DFT results

crystal & space group & functional & remark & result \\
\hline
Ag2Pt5 & I4/mmm & GGA-PBEsol & - & elastic constant C33 267.0 GPa; elastic constant C44 78.15 GPa; Poisson's ratio from the Hill-averaged bulk and shear moduli 0.369; polycrystalline longitudinal sound velocity 4.067 km/s; transverse sound velocity v_t of the polycrystalline aggregate 1.853 km/s; Debye temperature from elastic constants 249.8 K \\
Sn2CuIn & P4/mmm & GGA-PBEsol & - & elastic constant C33 63.48 GPa; elastic constant C44 11.62 GPa; intraband plasma frequency ω_p (isotropic average) 9.110 eV; ħω_p,ab 9.165 eV; free-carrier plasma energy in the c direction 8.999 eV; orientationally averaged ρλ figure of merit 7.969 10⁻¹⁶ Ω m² \\
NbWSSe3 & #156 & GFN1-xTB (tight binding) & - & elastic constant C33 96.48 GPa; elastic constant C44 2.19 GPa; Poisson's ratio from the Hill-averaged bulk and shear moduli 0.373 \\
K4ZnSb2 & R-3m & GGA-PBEsol & - & elastic constant C33 34.45 GPa; elastic constant C44 2.66 GPa; Poisson's ratio from the Hill-averaged bulk and shear moduli 0.312; polycrystalline longitudinal sound velocity 2.833 km/s; transverse sound velocity v_t of the polycrystalline aggregate 1.482 km/s; Debye temperature from elastic constants 142.3 K \\
HfPdGa & P-6m2 & GGA-PBEsol & - & elastic constant C33 174.4 GPa; elastic constant C44 52.40 GPa; intraband plasma frequency ω_p (isotropic average) 5.208 eV; ħω_p,ab 3.745 eV; free-carrier plasma energy in the c direction 7.302 eV; orientationally averaged ρλ figure of merit 9.892 10⁻¹⁶ Ω m² \\
MgLu2GeO6 & #146 & GGA-PBEsol & - & elastic constant C33 159.2 GPa; elastic constant C44 78.36 GPa; Poisson's ratio from the Hill-averaged bulk and shear moduli 0.259; polycrystalline longitudinal sound velocity 5.427 km/s; transverse sound velocity v_t of the polycrystalline aggregate 3.094 km/s; Debye temperature from elastic constants 458.9 K \\
Sr3As2 & P-3m1 & r²SCAN & doubtful: it relaxed to a cell whose proportions differ from the given one's by over 8% & elastic constant C33 22.06 GPa; elastic constant C44 29.53 GPa; Poisson's ratio from the Hill-averaged bulk and shear moduli 0.294; polycrystalline longitudinal sound velocity 3.284 km/s; transverse sound velocity v_t of the polycrystalline aggregate 1.772 km/s; Debye temperature from elastic constants 182.6 K \\
Pb2CuO4 & #139 & GGA-PBEsol & - & elastic constant C33 233.1 GPa; elastic constant C44 39.04 GPa; Poisson's ratio from the Hill-averaged bulk and shear moduli 0.336; polycrystalline longitudinal sound velocity 4.477 km/s; transverse sound velocity v_t of the polycrystalline aggregate 2.226 km/s; Debye temperature from elastic constants 317.7 K \\
MoNb3C2N2 & #123 & GGA-PBEsol & - & elastic constant C33 709.9 GPa; elastic constant C44 121.8 GPa; Poisson's ratio from the Hill-averaged bulk and shear moduli 0.279; polycrystalline longitudinal sound velocity 8.238 km/s; transverse sound velocity v_t of the polycrystalline aggregate 4.564 km/s; Debye temperature from elastic constants 690.1 K \\
PtCo3Al4 & #123 & GGA-PBEsol & - & elastic constant C33 267.9 GPa; elastic constant C44 122.8 GPa; Poisson's ratio from the Hill-averaged bulk and shear moduli 0.267; polycrystalline longitudinal sound velocity 6.420 km/s; transverse sound velocity v_t of the polycrystalline aggregate 3.618 km/s; Debye temperature from elastic constants 523.1 K \\
Ti6ZnAs2 & #189 & HSE06 & - & elastic constant C33 183.2 GPa; elastic constant C44 97.69 GPa; Poisson's ratio from the Hill-averaged bulk and shear moduli 0.265; polycrystalline longitudinal sound velocity 6.577 km/s; transverse sound velocity v_t of the polycrystalline aggregate 3.717 km/s; Debye temperature from elastic constants 489.7 K \\
TaVSiC3 & #156 & GGA-PBEsol & - & elastic constant C33 382.0 GPa; elastic constant C44 38.13 GPa; Poisson's ratio from the Hill-averaged bulk and shear moduli 0.342; polycrystalline longitudinal sound velocity 6.744 km/s; transverse sound velocity v_t of the polycrystalline aggregate 3.307 km/s; Debye temperature from elastic constants 486.3 K \\
WTi2MoC4 & #160 & GGA-PBEsol & - & elastic constant C33 541.2 GPa; elastic constant C44 204.3 GPa; Poisson's ratio from the Hill-averaged bulk and shear moduli 0.246; polycrystalline longitudinal sound velocity 8.129 km/s; transverse sound velocity v_t of the polycrystalline aggregate 4.718 km/s; Debye temperature from elastic constants 722.9 K \\
Ir3Ga2Al & #123 & GGA-PBEsol & - & elastic constant C33 306.6 GPa; elastic constant C44 85.65 GPa; intraband plasma frequency ω_p (isotropic average) 4.308 eV; ħω_p,ab 4.339 eV; free-carrier plasma energy in the c direction 4.245 eV; orientationally averaged ρλ figure of merit 21.28 10⁻¹⁶ Ω m² \\
Ag2ZnGeTe4 & #121 & GGA-PBEsol & - & elastic constant C33 64.63 GPa; elastic constant C44 22.60 GPa; Poisson's ratio from the Hill-averaged bulk and shear moduli 0.356; polycrystalline longitudinal sound velocity 3.397 km/s; transverse sound velocity v_t of the polycrystalline aggregate 1.607 km/s; Debye temperature from elastic constants 173.7 K \\
NaAuH2 & R-3m & LDA & doubtful: it relaxed to a cell whose proportions differ from the given one's by over 8% & elastic constant C33 83.29 GPa; elastic constant C44 12.08 GPa; Poisson's ratio from the Hill-averaged bulk and shear moduli 0.406; polycrystalline longitudinal sound velocity 2.460 km/s; transverse sound velocity v_t of the polycrystalline aggregate 0.979 km/s; Debye temperature from elastic constants 142.3 K \\